formula	symmetry	system	theory	result
monoclinic PNBrCl	#8	superlattice, 1/1 stacking	HSE06+D3	calculated bandgap 5.27 eV
Zn2CrWN4	P3m1	1 + 1 superlattice	LDA	near-Fermi-level density of states (DOS, window half-width ≈ 0.4 eV) 0.143 states/eV per atom
rhombohedral CaAsH	#160	-	HSE06	harmonic average of the effective mass of holes over crystal directions 0.263 m_0
rhombohedral K2TaNbO6	#160	superlattice, 1/1 stacking	HSE06+BSE	median energy of optical excitations 6.449 eV
hexagonal PdPtSi	#186	-	PBEsol	volume per atom 14.8 A^3/atom
orthorhombic Ta4CoNi	#65	superlattice, 2/2 stacking	EAM (force field)	volume per atom 15.6 A^3/atom
orthorhombic ScCo2AlGa	#67	superlattice, 2/2 stacking	r²SCAN	average distance d_avg from Al to the 5 nearest atoms 2.331 Å
TaMoN	P4/nmm	-	LDA	near-Fermi-level density of states (DOS, window half-width ≈ 0.4 eV) 0.289 states/eV per atom
PdPtB	Pmn21	1 + 1 superlattice	r²SCAN	average distance d_avg from Pt to the 3 nearest atoms 2.101 Å
tetragonal Zr2CN	#123	superlattice, 1/1 stacking	r²SCAN	K0 248 GPa
monoclinic BaSrPb4	#10	superlattice, 1/1 stacking	LDA	arithmetic mean of the Voigt and Reuss shear moduli 18.08 GPa; aggregate Young's modulus Y (VRH) 46.72 GPa; Poisson's ratio (Voigt–Reuss–Hill average) 0.292; vL (polycrystal) 2.674 km/s; S-wave velocity of the polycrystalline material 1.449 km/s; Debye temperature from elastic constants 148.8 K
tetragonal Ti4ZnRh	#123	superlattice, 1/1 stacking	PET-MAD-S 1.6 (machine-learned potential)	arithmetic mean of the Voigt and Reuss shear moduli 58.30 GPa; aggregate Young's modulus Y (VRH) 151.1 GPa; Poisson's ratio (Voigt–Reuss–Hill average) 0.296; vL (polycrystal) 5.632 km/s; S-wave velocity of the polycrystalline material 3.032 km/s; Debye temperature from elastic constants 402.5 K